Simulation summary

Calculations on a palladium interstitial in WO$_{3}$ (P2$_{1}$/c, monoclinic) with HSE06 (remark: a lower state may be missing; less sure for a partly filled d or f shell; the host's gap is unsure; this method missed its lab check) yield an ε(2+/+) − E$_{v}$ of 2.19 eV and an E$_{c}$ − ε(2+/+) of 0.97 eV.

With rev-vdW-DF2, we obtain for the reaction N2H4* → 2 NH2* on Ru(0001) precovered with 1.3 cod per nm² (1.59 nm² cell, cod: 1,5-cyclooctadiene) (remark: this method missed its lab check on clean surfaces' barriers) an activation energy from the adsorbed reactant of 0.27 eV and an E$_{a}$,rev (from separately adsorbed products) of 2.03 eV.

Calculations on the band of the Hf-O stretch of OH bonded to Hf and Ru (one mode per cell) at the reacting site after the step O-H* + Ru(EtCp)(dmpd) → O-Ru(EtCp)* + Hdmpd (dmpd = 2,4-dimethylpentadienyl) on hydroxylated monoclinic HfO2(-111), with 2.3 terminal OH and 2.3 bridging OH per nm² (1.3 nm² cell) with GGA-PBEsol (remark: such values missed their lab check in r2SCAN+rVV10; the product may have lower forms) yield a harm. freq. of 510 cm-1.

Calculations on Al on La's site next to interstitial O in hexagonal La2O3 (P-3m1) (charge +1, spin 1/2, about C1 symmetry, nucleus: La with 7 O at 2.34 to 2.72 Å, 4.79 Å from the atom with the most spin) with HSE06 (remark: the isotropic part lacks core polarization) yield a lanthanum-139 principal hyperfine constant closest to zero of 13.1 MHz, a principal ¹³⁹La hyperfine coupling of second-largest magnitude of 13.1 MHz and an eigenvalue of the ¹³⁹La hyperfine interaction tensor with the largest absolute value of 24.1 MHz.

With r²SCAN-D4//ωB97X-D3(BJ), we obtain for the product complex of the gas-phase ligand exchange Al(CH3)2Cl + SiF4 → Al(CH3)ClF + SiF3CH3 (singlet) (remark: not checked against measurements) a ΔH(298 K) relative to separated reactants of -112.2 kJ mol⁻¹.

Calculations on Ti(CH3)Cl3 adsorbed on Al-terminated γ-TiAl(110) precovered with 17.5 Al per nm² (1.37 nm² cell) with RPBE//rev-vdW-DF2 (remark: the same calculation in rev-vdW-DF2 missed its lab check on clean surfaces) yield a surface binding energy of the adsorbate, E$_{b}$ (negative if bound) of 0.23 eV.

With r²SCAN, we obtain for the 10 non-hydroxyl O atoms (those within 4 Å of the defect) at interstitial H (charge -1; as a hydroxyl; nearest metals Ga at 2.4 Å, In at 2.6 Å, Ga at 2.6 Å, Ga at 2.9 Å and In at 3.2 Å) in amorphous In-Ga mixed oxide with a molar In-to-Ga ratio of 1:5 (remark: not checked against measurements; a learned potential made the glass; metals trap two of the electrons, and in HSE06 such forms are almost never as stable as charge +1; includes a lasting rearrangement of the glass; without the cell's charged background, about 0.2 eV higher per unit of positive charge) a mean initial-state ΔE$_{B}$(O 1s) relative to the same atoms with no defect of 0.09 eV.

With r²SCAN-D4/SMD//B3LYP-D4, we obtain for the cleavage of the Si–O bond by aqueous F⁻ in the Si(OSiH$_{3}$)F$_{2}$-OSiH$_{3}$ cluster model of SiO$_{2}$ (no further explicit waters, etchant at 1 mol/L, associative path) (remark: this method missed its lab check; no saddle was found, so a constrained structure stands in for it; in ωB97M-V/SMD it lies below a neighboring minimum, so is no barrier from that side; with so few waters the separated reactants lie too high, so the etchant seems too reactive) a G(TS2) − G(separated reactants) for the Si–O bond-breaking step at 25 °C of 16.3 kJ mol⁻¹.

Calculations on the band of the symmetric N-H stretch of NH2 bonded to Hf (one mode per cell) at the reacting site after the step O-HfI3* + NH3 → O-HfI2(NH2)* + HI (earlier: HfI4 binds at O-H and loses I as HI) on hydroxylated (101) face of α-cristobalite SiO$_{2}$ with 4.9 OH nm⁻² present as single silanols (1.6 nm² cell) with rev-vdW-DF2 (remark: the product may have lower forms) yield an average length of the stretching bonds of 1.024 Å.

Calculations on sulfur interstitial in the subsurface region of NbSi$_{2}$(10-12) (Si-terminated) (1.0 S atoms/nm², most stable site 2.15 to 4.3 Å deep) with BEEF-vdW on rescaled rev-vdW-DF2 geometries (remark: the same calculation in rev-vdW-DF2 missed its lab check on pure metals; metastable, as a structure with a displaced host atom lies over 1 eV lower) yield a S incorporation energy referenced to gaseous H$_{2}$S minus H$_{2}$ (negative means exothermic) of 4.02 eV and an energy difference ΔE with respect to S at the surface adsorption site of 6.04 eV.

Calculations on gaseous TaCl2I (name: dichloroiodotantalum) with G0W0@ωB97X-D3(BJ)//ωB97X-D3(BJ) (remark: not checked against measurements; a ground state's spin is unsure) yield a negative of the energy of occupied level 1 relative to vacuum, counted from the highest, degenerate levels grouped of 7.4 eV, a negative of the energy of occupied level 2 relative to vacuum, counted from the highest, degenerate levels grouped of 8.6 eV, a negative of the energy of occupied level 3 relative to vacuum, counted from the highest, degenerate levels grouped of 10.2 eV, a negative of the energy of occupied level 4 relative to vacuum, counted from the highest, degenerate levels grouped of 10.7 eV, a negative of the energy of occupied level 5 relative to vacuum, counted from the highest, degenerate levels grouped of 11.4 eV and a negative of the energy of occupied level 6 relative to vacuum, counted from the highest, degenerate levels grouped of 12.7 eV.

Calculations on W on Al's site in Ga7AlAs8 (F-43m) (an ordered alloy, with the pure elements as reservoirs) with r²SCAN with HSE06 band edges (remark: not checked against measurements) yield an E$_{form}$ (E$_{F}$ at midgap) of 3.71 eV and an equilibrium charge state for a mid-gap Fermi level of 1 e.